orthorhombic TiTaW14 [Cmmm, no. 65] by DFT-r2SCAN => lattice constant a 6.336 Å, lattice constant b 8.991 Å, lattice constant c 8.972 Å
monoclinic RaMn2O3 [C2/m, no. 12] by DFT-r2SCAN => lattice constant a 5.694 Å, lattice constant b 10.86 Å, lattice constant c 3.681 Å